Relaxed structures from a DFT study of Al(CH3)2Cl2 adsorbed on Al/Cu-terminated η2-CuAl(001) (axes b < c < a)

They can include metastable forms and reference structures, such as a clean host or a free molecule. Learned potentials proposed many of the starting structures, and made any amorphous part.

A slab (Al61C2Cl2Cu55H6), relaxed in rev-vdW-DF2 with the first 80 atoms held:
126
Lattice="11.861 0 0 -5.7262 10.3872 0 0 0 30" pbc="T T F"
Al 3.222 1.439 6
Cu 5.719 1.651 6.026
Al -0.295 3.516 6
Cu 2.202 3.728 6.026
Al 8.048 5.594 6
Cu -1.315 5.806 6.026
Al 4.531 7.671 6
Cu 7.028 7.883 6.026
Al 1.013 9.749 6
Cu 3.511 9.961 6.026
Al 8.217 1.863 6.053
Al 4.699 3.94 6.053
Al 1.182 6.018 6.053
Al -2.335 8.095 6.053
Al 6.008 10.173 6.053
Cu 1.074 1.818 7.314
Cu 9.417 3.895 7.314
Cu 5.9 5.973 7.314
Cu 2.382 8.05 7.314
Cu -1.135 10.128 7.314
Cu 10.333 1.429 7.399
Cu 6.815 3.507 7.399
Cu 3.298 5.584 7.399
Cu -0.219 7.662 7.399
Cu -3.737 9.739 7.399
Al 5.745 1.694 8.638
Al 2.228 3.772 8.638
Al -1.29 5.849 8.638
Al 7.054 7.926 8.638
Al 3.536 10.004 8.638
Al 2.954 0.985 8.86
Al -0.563 3.063 8.86
Al 7.78 5.14 8.86
Al 4.263 7.217 8.86
Al 0.745 9.295 8.86
Al 0.163 0.276 9.083
Al 8.507 2.353 9.083
Al 4.989 4.431 9.083
Al 1.472 6.508 9.083
Al -2.046 8.586 9.083
Cu 7.436 0.541 10.321
Cu 3.919 2.618 10.321
Cu 0.401 4.696 10.321
Cu -3.116 6.773 10.321
Cu 5.227 8.851 10.321
Cu 4.834 0.152 10.406
Cu 1.317 2.229 10.406
Cu -2.201 4.307 10.406
Cu 6.143 6.384 10.406
Cu 2.625 8.462 10.406
Al 9.552 0.107 11.668
Cu 0.189 0.319 11.694
Al 2.686 0.531 11.72
Al 6.035 2.185 11.668
Cu 8.532 2.397 11.694
Al -0.832 2.608 11.72
Al 2.517 4.262 11.668
Cu 5.015 4.474 11.694
Al 7.512 4.686 11.72
Al -1 6.34 11.668
Cu 1.497 6.551 11.694
Al 3.995 6.763 11.72
Al -4.518 8.417 11.668
Cu -2.02 8.629 11.694
Al 0.477 8.841 11.72
Cu 7.404 0.486 12.982
Cu 3.886 2.564 12.982
Cu 0.369 4.641 12.982
Cu -3.148 6.718 12.982
Cu 5.195 8.796 12.982
Cu 4.802 0.097 13.067
Cu 1.284 2.175 13.067
Cu -2.233 4.252 13.067
Cu 6.111 6.33 13.067
Cu 2.593 8.407 13.067
Al 0.214 0.362 14.305
Al 8.557 2.44 14.305
Al 5.04 4.517 14.305
Al 1.523 6.595 14.305
Al -1.995 8.672 14.305
Al 5.787 1.769 14.531
Al 7.106 7.992 14.533
Al 3.582 10.078 14.53
Al 2.255 3.805 14.573
Al -1.277 5.894 14.577
Al 3.003 1.011 14.731
Al -0.541 3.097 14.743
Al 7.769 5.185 14.707
Al 4.294 7.282 14.743
Al 0.78 9.34 14.764
Cu 3.226 5.462 16.016
Cu 10.232 1.31 16.058
Cu 6.763 3.356 16.077
Cu 0.655 5.125 16.127
Cu -0.296 7.509 16.097
Cu -3.83 9.617 16.071
Cu 7.696 0.985 16.173
Cu 4.154 3.078 16.166
Cu -2.817 7.216 16.204
Cu 5.498 9.304 16.184
Al 0.591 1.059 17.124
Al 5.427 5.138 17.11
Al 1.905 7.209 17.133
Al -1.615 9.351 17.079
Cu 3.029 1.186 17.217
Cu -0.462 3.228 17.229
Cu 7.913 5.286 17.165
Cu 4.37 7.374 17.239
Al 5.511 1.347 17.313
Al 6.849 7.524 17.294
Cu 0.841 9.459 17.266
Al 3.317 9.627 17.307
Al 8.909 3.01 17.379
Al -1.468 5.479 17.549
Al 2.025 3.515 17.577
H -1.463 6.888 19.296
Al -0.953 3.708 19.531
Cl 2.56 4.342 19.541
Cl 8.703 2.759 19.695
C -1.252 5.872 19.68
H -0.278 5.976 20.189
H -2.048 5.719 20.43
H -0.109 2.106 21.328
C -0.289 3.192 21.299
H 0.648 3.699 21.562
H -1.05 3.425 22.061

A slab (Al61C2Cl2Cu55H6), relaxed in rev-vdW-DF2 with the first 80 atoms held:
126
Lattice="11.861 0 0 -5.7262 10.3872 0 0 0 30" pbc="T T F"
Al 3.222 1.439 6
Cu 5.719 1.651 6.026
Al -0.295 3.516 6
Cu 2.202 3.728 6.026
Al 8.048 5.594 6
Cu -1.315 5.806 6.026
Al 4.531 7.671 6
Cu 7.028 7.883 6.026
Al 1.013 9.749 6
Cu 3.511 9.961 6.026
Al 8.217 1.863 6.053
Al 4.699 3.94 6.053
Al 1.182 6.018 6.053
Al -2.335 8.095 6.053
Al 6.008 10.173 6.053
Cu 1.074 1.818 7.314
Cu 9.417 3.895 7.314
Cu 5.9 5.973 7.314
Cu 2.382 8.05 7.314
Cu -1.135 10.128 7.314
Cu 10.333 1.429 7.399
Cu 6.815 3.507 7.399
Cu 3.298 5.584 7.399
Cu -0.219 7.662 7.399
Cu -3.737 9.739 7.399
Al 5.745 1.694 8.638
Al 2.228 3.772 8.638
Al -1.29 5.849 8.638
Al 7.054 7.926 8.638
Al 3.536 10.004 8.638
Al 2.954 0.985 8.86
Al -0.563 3.063 8.86
Al 7.78 5.14 8.86
Al 4.263 7.217 8.86
Al 0.745 9.295 8.86
Al 0.163 0.276 9.083
Al 8.507 2.353 9.083
Al 4.989 4.431 9.083
Al 1.472 6.508 9.083
Al -2.046 8.586 9.083
Cu 7.436 0.541 10.321
Cu 3.919 2.618 10.321
Cu 0.401 4.696 10.321
Cu -3.116 6.773 10.321
Cu 5.227 8.851 10.321
Cu 4.834 0.152 10.406
Cu 1.317 2.229 10.406
Cu -2.201 4.307 10.406
Cu 6.143 6.384 10.406
Cu 2.625 8.462 10.406
Al 9.552 0.107 11.668
Cu 0.189 0.319 11.694
Al 2.686 0.531 11.72
Al 6.035 2.185 11.668
Cu 8.532 2.397 11.694
Al -0.832 2.608 11.72
Al 2.517 4.262 11.668
Cu 5.015 4.474 11.694
Al 7.512 4.686 11.72
Al -1 6.34 11.668
Cu 1.497 6.551 11.694
Al 3.995 6.763 11.72
Al -4.518 8.417 11.668
Cu -2.02 8.629 11.694
Al 0.477 8.841 11.72
Cu 7.404 0.486 12.982
Cu 3.886 2.564 12.982
Cu 0.369 4.641 12.982
Cu -3.148 6.718 12.982
Cu 5.195 8.796 12.982
Cu 4.802 0.097 13.067
Cu 1.284 2.175 13.067
Cu -2.233 4.252 13.067
Cu 6.111 6.33 13.067
Cu 2.593 8.407 13.067
Al 0.214 0.362 14.305
Al 8.557 2.44 14.305
Al 5.04 4.517 14.305
Al 1.523 6.595 14.305
Al -1.995 8.672 14.305
Al 5.784 1.758 14.523
Al 2.275 3.843 14.527
Al -1.244 5.927 14.516
Al 7.093 8.002 14.527
Al 3.573 10.069 14.523
Al 0.764 9.327 14.711
Al 2.975 1.029 14.753
Al -0.537 3.112 14.755
Al 7.811 5.187 14.754
Al 4.291 7.257 14.753
Cu 10.252 1.281 16.069
Cu 6.725 3.364 16.069
Cu 0.647 5.12 16.14
Cu 3.174 5.464 16.103
Cu -2.863 7.194 16.141
Cu -0.301 7.523 16.073
Cu -3.782 9.572 16.103
Cu 7.692 0.975 16.16
Cu 4.169 3.046 16.167
Cu 5.481 9.277 16.167
Al 0.588 0.967 17.12
Al 8.922 3.056 17.123
Al 5.39 5.136 17.12
Cu 0.826 9.432 17.178
Cu 3.047 1.11 17.252
Al 5.483 1.242 17.254
Cu -0.474 3.205 17.258
Al 1.995 3.369 17.291
Cu 7.862 5.287 17.258
Al -1.523 5.454 17.278
Cu 4.327 7.359 17.252
Al 6.813 7.528 17.291
Al 3.267 9.556 17.254
Al 1.794 7.129 17.415
Al -1.658 9.168 17.415
Cl 1.281 6.572 19.676
Cl -1.897 8.448 19.676
H 1.296 10.212 19.851
Al 0.08 8.167 20.881
C 1.073 9.848 20.866
H 6.228 0.252 21.381
H 2.034 9.734 21.394
H -1.049 6.259 22.193
C -0.504 7.178 22.46
H 0.355 6.883 23.083
H -1.171 7.789 23.087

A slab (Al61C2Cl2Cu55H6), relaxed in rev-vdW-DF2 with the first 80 atoms held:
126
Lattice="11.861 0 0 -5.7262 10.3872 0 0 0 30" pbc="T T F"
Al 3.222 1.439 6
Cu 5.719 1.651 6.026
Al -0.295 3.516 6
Cu 2.202 3.728 6.026
Al 8.048 5.594 6
Cu -1.315 5.806 6.026
Al 4.531 7.671 6
Cu 7.028 7.883 6.026
Al 1.013 9.749 6
Cu 3.511 9.961 6.026
Al 8.217 1.863 6.053
Al 4.699 3.94 6.053
Al 1.182 6.018 6.053
Al -2.335 8.095 6.053
Al 6.008 10.173 6.053
Cu 1.074 1.818 7.314
Cu 9.417 3.895 7.314
Cu 5.9 5.973 7.314
Cu 2.382 8.05 7.314
Cu -1.135 10.128 7.314
Cu 10.333 1.429 7.399
Cu 6.815 3.507 7.399
Cu 3.298 5.584 7.399
Cu -0.219 7.662 7.399
Cu -3.737 9.739 7.399
Al 5.745 1.694 8.638
Al 2.228 3.772 8.638
Al -1.29 5.849 8.638
Al 7.054 7.926 8.638
Al 3.536 10.004 8.638
Al 2.954 0.985 8.86
Al -0.563 3.063 8.86
Al 7.78 5.14 8.86
Al 4.263 7.217 8.86
Al 0.745 9.295 8.86
Al 0.163 0.276 9.083
Al 8.507 2.353 9.083
Al 4.989 4.431 9.083
Al 1.472 6.508 9.083
Al -2.046 8.586 9.083
Cu 7.436 0.541 10.321
Cu 3.919 2.618 10.321
Cu 0.401 4.696 10.321
Cu -3.116 6.773 10.321
Cu 5.227 8.851 10.321
Cu 4.834 0.152 10.406
Cu 1.317 2.229 10.406
Cu -2.201 4.307 10.406
Cu 6.143 6.384 10.406
Cu 2.625 8.462 10.406
Al 9.552 0.107 11.668
Cu 0.189 0.319 11.694
Al 2.686 0.531 11.72
Al 6.035 2.185 11.668
Cu 8.532 2.397 11.694
Al -0.832 2.608 11.72
Al 2.517 4.262 11.668
Cu 5.015 4.474 11.694
Al 7.512 4.686 11.72
Al -1 6.34 11.668
Cu 1.497 6.551 11.694
Al 3.995 6.763 11.72
Al -4.518 8.417 11.668
Cu -2.02 8.629 11.694
Al 0.477 8.841 11.72
Cu 7.404 0.486 12.982
Cu 3.886 2.564 12.982
Cu 0.369 4.641 12.982
Cu -3.148 6.718 12.982
Cu 5.195 8.796 12.982
Cu 4.802 0.097 13.067
Cu 1.284 2.175 13.067
Cu -2.233 4.252 13.067
Cu 6.111 6.33 13.067
Cu 2.593 8.407 13.067
Al 0.214 0.362 14.305
Al 8.557 2.44 14.305
Al 5.04 4.517 14.305
Al 1.523 6.595 14.305
Al -1.995 8.672 14.305
Al 2.276 3.839 14.537
Al -1.25 5.917 14.536
Al 7.089 8.002 14.537
Al 5.773 1.742 14.565
Al 3.564 10.052 14.565
Al 2.963 1.047 14.748
Al 4.313 7.255 14.748
Al 0.761 9.321 14.695
Al -0.531 3.118 14.753
Al 7.813 5.195 14.753
Cu 10.257 1.301 16.058
Cu 6.739 3.378 16.059
Cu 3.222 5.457 16.073
Cu -0.297 7.53 16.064
Cu -3.812 9.611 16.072
Cu 7.7 0.988 16.161
Cu 4.214 3.057 16.21
Cu 0.676 5.15 16.19
Cu -2.851 7.233 16.19
Cu 5.468 9.321 16.21
Al 0.603 1.011 17.115
Al 8.938 3.085 17.105
Al 5.42 5.171 17.115
Al 1.922 7.278 17.108
Al -1.589 9.352 17.106
Cu 3.076 1.157 17.249
Cu 4.353 7.408 17.25
Cu 0.85 9.472 17.166
Cu -0.458 3.233 17.257
Al 2.024 3.396 17.315
Cu 7.878 5.314 17.257
Al -1.509 5.478 17.313
Al 6.822 7.567 17.315
Al 5.596 1.369 17.499
Al 3.324 9.717 17.499
Cl 9.329 0.134 19.718
Cl 6.157 1.994 19.722
H 0.384 8.771 19.721
C 0.616 9.053 20.761
Al 7.325 0.349 20.894
H 1.196 8.226 21.203
H -0.342 9.118 21.304
H 8.408 2.195 22.324
C 7.861 1.263 22.532
H 8.515 0.626 23.148
H 6.984 1.524 23.146

A slab (Al61C2Cl2Cu55H6), relaxed in rev-vdW-DF2 with the first 80 atoms held:
126
Lattice="11.861 0 0 -5.7262 10.3872 0 0 0 30" pbc="T T F"
Al 3.222 1.439 6
Cu 5.719 1.651 6.026
Al -0.295 3.516 6
Cu 2.202 3.728 6.026
Al 8.048 5.594 6
Cu -1.315 5.806 6.026
Al 4.531 7.671 6
Cu 7.028 7.883 6.026
Al 1.013 9.749 6
Cu 3.511 9.961 6.026
Al 8.217 1.863 6.053
Al 4.699 3.94 6.053
Al 1.182 6.018 6.053
Al -2.335 8.095 6.053
Al 6.008 10.173 6.053
Cu 1.074 1.818 7.314
Cu 9.417 3.895 7.314
Cu 5.9 5.973 7.314
Cu 2.382 8.05 7.314
Cu -1.135 10.128 7.314
Cu 10.333 1.429 7.399
Cu 6.815 3.507 7.399
Cu 3.298 5.584 7.399
Cu -0.219 7.662 7.399
Cu -3.737 9.739 7.399
Al 5.745 1.694 8.638
Al 2.228 3.772 8.638
Al -1.29 5.849 8.638
Al 7.054 7.926 8.638
Al 3.536 10.004 8.638
Al 2.954 0.985 8.86
Al -0.563 3.063 8.86
Al 7.78 5.14 8.86
Al 4.263 7.217 8.86
Al 0.745 9.295 8.86
Al 0.163 0.276 9.083
Al 8.507 2.353 9.083
Al 4.989 4.431 9.083
Al 1.472 6.508 9.083
Al -2.046 8.586 9.083
Cu 7.436 0.541 10.321
Cu 3.919 2.618 10.321
Cu 0.401 4.696 10.321
Cu -3.116 6.773 10.321
Cu 5.227 8.851 10.321
Cu 4.834 0.152 10.406
Cu 1.317 2.229 10.406
Cu -2.201 4.307 10.406
Cu 6.143 6.384 10.406
Cu 2.625 8.462 10.406
Al 9.552 0.107 11.668
Cu 0.189 0.319 11.694
Al 2.686 0.531 11.72
Al 6.035 2.185 11.668
Cu 8.532 2.397 11.694
Al -0.832 2.608 11.72
Al 2.517 4.262 11.668
Cu 5.015 4.474 11.694
Al 7.512 4.686 11.72
Al -1 6.34 11.668
Cu 1.497 6.551 11.694
Al 3.995 6.763 11.72
Al -4.518 8.417 11.668
Cu -2.02 8.629 11.694
Al 0.477 8.841 11.72
Cu 7.404 0.486 12.982
Cu 3.886 2.564 12.982
Cu 0.369 4.641 12.982
Cu -3.148 6.718 12.982
Cu 5.195 8.796 12.982
Cu 4.802 0.097 13.067
Cu 1.284 2.175 13.067
Cu -2.233 4.252 13.067
Cu 6.111 6.33 13.067
Cu 2.593 8.407 13.067
Al 0.214 0.362 14.305
Al 8.557 2.44 14.305
Al 5.04 4.517 14.305
Al 1.523 6.595 14.305
Al -1.995 8.672 14.305
Al 5.781 1.76 14.528
Al 2.269 3.84 14.53
Al -1.25 5.914 14.528
Al 3.586 10.079 14.524
Al 7.082 7.988 14.558
Al -0.536 3.105 14.734
Al 7.819 5.165 14.725
Al 4.272 7.277 14.746
Al 2.979 1.03 14.751
Al 0.777 9.347 14.756
Cu 10.282 1.281 16.068
Cu 6.728 3.366 16.064
Cu 3.223 5.446 16.073
Cu -0.303 7.527 16.065
Cu -3.849 9.62 16.093
Cu 7.696 0.976 16.172
Cu 4.173 3.061 16.183
Cu 0.664 5.139 16.173
Cu -2.88 7.215 16.154
Cu 5.505 9.28 16.194
Al 8.932 3.057 17.108
Al 5.435 5.177 17.125
Al 1.901 7.227 17.118
Al -1.638 9.297 17.117
Cu -0.48 3.222 17.216
Cu 7.879 5.288 17.207
Cu 4.371 7.377 17.247
Cu 3.028 1.134 17.25
Al 5.505 1.303 17.298
Al 1.962 3.331 17.268
Al -1.524 5.474 17.297
Cu 0.834 9.451 17.262
Al 3.317 9.621 17.29
Al 0.511 0.897 17.417
Al 6.872 7.588 17.478
Cl -0.068 0.729 19.732
Cl -4.252 7.955 19.701
H 4.142 7.963 19.997
C 4.421 8.324 21.001
Al 6.172 9.192 21.018
H 3.623 9.006 21.338
H 4.414 7.453 21.676
H -3.689 10.138 22.332
C -4.652 9.677 22.599
H 0.526 0.01 23.228
H -4.439 8.795 23.224

A slab (Al61C2Cl2Cu55H6), relaxed in rev-vdW-DF2 with the first 80 atoms held:
126
Lattice="11.861 0 0 -5.7262 10.3872 0 0 0 30" pbc="T T F"
Al 3.222 1.439 6
Cu 5.719 1.651 6.026
Al -0.295 3.516 6
Cu 2.202 3.728 6.026
Al 8.048 5.594 6
Cu -1.315 5.806 6.026
Al 4.531 7.671 6
Cu 7.028 7.883 6.026
Al 1.013 9.749 6
Cu 3.511 9.961 6.026
Al 8.217 1.863 6.053
Al 4.699 3.94 6.053
Al 1.182 6.018 6.053
Al -2.335 8.095 6.053
Al 6.008 10.173 6.053
Cu 1.074 1.818 7.314
Cu 9.417 3.895 7.314
Cu 5.9 5.973 7.314
Cu 2.382 8.05 7.314
Cu -1.135 10.128 7.314
Cu 10.333 1.429 7.399
Cu 6.815 3.507 7.399
Cu 3.298 5.584 7.399
Cu -0.219 7.662 7.399
Cu -3.737 9.739 7.399
Al 5.745 1.694 8.638
Al 2.228 3.772 8.638
Al -1.29 5.849 8.638
Al 7.054 7.926 8.638
Al 3.536 10.004 8.638
Al 2.954 0.985 8.86
Al -0.563 3.063 8.86
Al 7.78 5.14 8.86
Al 4.263 7.217 8.86
Al 0.745 9.295 8.86
Al 0.163 0.276 9.083
Al 8.507 2.353 9.083
Al 4.989 4.431 9.083
Al 1.472 6.508 9.083
Al -2.046 8.586 9.083
Cu 7.436 0.541 10.321
Cu 3.919 2.618 10.321
Cu 0.401 4.696 10.321
Cu -3.116 6.773 10.321
Cu 5.227 8.851 10.321
Cu 4.834 0.152 10.406
Cu 1.317 2.229 10.406
Cu -2.201 4.307 10.406
Cu 6.143 6.384 10.406
Cu 2.625 8.462 10.406
Al 9.552 0.107 11.668
Cu 0.189 0.319 11.694
Al 2.686 0.531 11.72
Al 6.035 2.185 11.668
Cu 8.532 2.397 11.694
Al -0.832 2.608 11.72
Al 2.517 4.262 11.668
Cu 5.015 4.474 11.694
Al 7.512 4.686 11.72
Al -1 6.34 11.668
Cu 1.497 6.551 11.694
Al 3.995 6.763 11.72
Al -4.518 8.417 11.668
Cu -2.02 8.629 11.694
Al 0.477 8.841 11.72
Cu 7.404 0.486 12.982
Cu 3.886 2.564 12.982
Cu 0.369 4.641 12.982
Cu -3.148 6.718 12.982
Cu 5.195 8.796 12.982
Cu 4.802 0.097 13.067
Cu 1.284 2.175 13.067
Cu -2.233 4.252 13.067
Cu 6.111 6.33 13.067
Cu 2.593 8.407 13.067
Al 0.214 0.362 14.305
Al 8.557 2.44 14.305
Al 5.04 4.517 14.305
Al 1.523 6.595 14.305
Al -1.995 8.672 14.305
Al 5.798 1.748 14.517
Al 7.075 7.999 14.517
Al 3.581 10.079 14.541
Al 2.234 3.846 14.556
Al -1.228 5.891 14.556
Al 2.99 0.993 14.703
Al 7.77 5.175 14.703
Al 4.282 7.267 14.742
Al 0.779 9.335 14.742
Al -0.524 3.129 14.798
Cu 10.264 1.313 16.098
Cu 4.168 3.017 16.078
Cu 6.732 3.349 16.061
Cu 3.179 5.469 16.06
Cu -2.888 7.185 16.078
Cu -0.262 7.502 16.06
Cu -3.835 9.59 16.061
Cu 7.71 0.974 16.192
Cu 5.475 9.299 16.192
Cu 0.666 5.144 16.291
Al 0.611 1.036 17.134
Al 8.956 3.112 17.134
Al 5.365 5.115 17.108
Al -1.628 9.245 17.108
Cu 3.07 1.087 17.18
Cu 7.813 5.29 17.18
Cu 4.329 7.351 17.235
Cu 0.83 9.419 17.235
Al 5.512 1.292 17.281
Al 6.814 7.529 17.281
Al 3.26 9.537 17.272
Cu -0.432 3.286 17.369
Al 2.131 3.368 17.428
Al -1.598 5.57 17.428
Al 1.799 7.063 17.526
Al 0.537 4.928 19.333
Cl 2.842 3.881 19.532
Cl -1.493 6.441 19.531
C 1.609 6.743 19.715
H 2.708 6.823 19.763
H 1.146 7.743 19.764
H 1.359 6.317 20.711
H 0.354 2.857 20.869
H -1.192 3.758 20.855
C -0.097 3.859 20.867
H 0.183 4.355 21.813
